Simulation summary

formula & symmetry & system & experimental value & theory & remark & result \\
\hline
BeCuAlSe$_{3}$ & Cm & - & - & r2SCAN & - & Hill shear modulus 37.25 GPa; Hill Young's modulus E$_{H}$ 95.72 GPa; Voigt-Reuss-Hill Poisson ratio ν$_{VRH}$ 0.285; longitudinal sound speed in the polycrystalline material 5.170 km s⁻¹; transverse wave speed c$_{T}$ in a polycrystalline solid 2.835 km s⁻¹ \\
Ca$_{2}$SrWO$_{6}$ & C2/m & - & - & HSE06 & - & bulk modulus B$_{0}$ 114 GPa \\
Sn2TaNbO7 & Cm & +2% uniaxial strain along [001] & - & PBEsol & - & frequency of the lowest Γ-point optical mode (negative values denote imaginary frequencies) 51.17 cm^-1; mean electronic dielectric constant ε$_{∞}$ 6.511; direction-averaged n(0) 2.552 \\
Rb$_{2}$TlKH$_{4}$ & Cmmm & - & - & PBEsol & - & effective mass of electrons 0.48 mₑ \\
3R-tungsten disulfide & - & biaxially strained by +1.5% in the (0001) plane & unstrained WS2 (3R, R3m): a = 3.162, c = 18.35 Å, density = 7.73 g/cm³ & r2SCAN+D3(BJ) & - & lattice parameter a 3.218 Å; length of lattice vector c 18.42 Å; calculated density 7.477 g cm⁻³; mean nearest-neighbour (NN) spacing 2.416 Å; minimum first-shell distance around W 2.416 Å; longest W bond length in the first coordination shell 2.416 Å \\
CaZrGa & P4/nmm & - & - & PBEsol & - & calculated density 4.496 g cm⁻³; mean nearest-neighbour (NN) spacing 2.900 Å; lattice parameter a 4.479 Å; length of lattice vector c 7.400 Å; mean Zr-site bond distance (CN = 4) 2.799 Å \\
Cd$_{2}$BeS$_{2}$Te & I$\bar{4}$m2 & - & - & PBEsol & - & ΔH$_{f}$ -0.53 eV per atom \\
La2Cr2O3Se2 & I4/mmm & - & - & r2SCAN & not the ground state & magnetic moment per atom 0.89 Bohr magnetons per atom \\
Pd$_{6}$CuAu$_{2}$Zn$_{3}$ & Cmmm & at p = 5 GPa & - & r2SCAN & without LO-TO splitting & top zone-centre optical mode 232 cm^-1 \\
BaSr5Si2O10 & Fmm2 & -3.6% biaxial strain in the (001) plane, other dimensions held & - & G0W0+BSE & - & binding energy of the first direct exciton 0.720 eV; real part of the complex refractive index at 589 nm with excitonic effects 1.898 \\
Cs$_{2}$SrPb$_{2}$Se$_{4}$ & C2/m & biaxially strained by -0.5% in the (001) plane & - & r2SCAN+rVV10 & - & strain energy 0.249 meV atom⁻¹; average of the two in-plane principal stresses (tension taken as positive) -0.223 GPa \\
HfAg5 & P4/mmm & - & - & HSE06 & - & density of states N(E) averaged over approximately E$_{F}$ ± 0.2 eV 0.444 states/eV per atom \\